{"formula": "Ti-Cr-Ir-Zn compound TiCrIrZn", "sg": "F-43m", "case": "(1 1 0) surface, 4.3 Å thick layer", "xc": "DFT-PBEsol", "γ_surf [J/m²]": 2.25}
{"formula": "Sr-Ir-Ga compound Sr2IrGa2", "sg": "C2/m", "xc": "DFT-PBEsol", "minimum interatomic distance [Å]": 2.505}
{"formula": "scheelite-type BaMoO4", "sg": "I4_1/a", "case": "(0 0 1) surface, 6.3 Å thick layer", "xc": "DFT-HSE06", "average nearest-neighbor distance [Å]": 1.914, "vertical distance between the film's topmost and bottommost nuclei [Å]": 4.940, "minimum interatomic distance [Å]": 1.736}
{"formula": "CaCuO2 (calcium copper oxide)", "sg": "Cmmm", "xc": "DFT-r2SCAN", "volume per atom [Å3/atom]": 12.0}
{"formula": "IrSbTe", "sg": "P213", "xc": "DFT-HSE06", "average electron effective mass [m₀]": 0.84}
{"formula": "Zr-Pd-In compound ZrPd5In4", "sg": "P4/mmm", "case": "(1 1 0) surface, 4.7 Å thick layer", "xc": "PET-OMat-S (machine-learned potential)", "γ_surf [J/m²]": 0.81}
{"formula": "Pb5S4Se4Sn2Tl", "sg": "P-1", "case": "large pair separation", "xc": "PET-OMat-S (machine-learned potential)", "defect–defect interaction energy (negative if attractive) [eV]": 0.306}
{"formula": "Pt-Ag compound Pt2Ag3", "sg": "P4_2/m", "case": "(1 1 0) surface, 8.9 Å thick layer", "xc": "optB88-vdW", "E_vac − EF [eV]": 5.03}
{"formula": "Mg2Ir3Sb (magnesium iridium antimonide)", "case": "(10-10) film, approximately 8 Å thick, indexed in the ordered unit cell, with In on the outermost Mg sites", "xc": "DFT-HSE06", "calculated band gap [eV]": 0.00}
{"formula": "GeLa3S2", "sg": "P-3m1", "case": "(11-20) surface, 10.6 Å thick layer", "xc": "DFT-HSE06", "E_vac − EF [eV]": 2.79}
{"formula": "PbHfO3 (lead hafnium oxide)", "sg": "R-3c", "xc": "DFT-HSE06", "formation energy per atom [eV per atom]": -2.66}
{"formula": "Pt2SSe3", "case": "sheet", "xc": "mTASK", "E_vac − E_VBM [eV]": 6.01}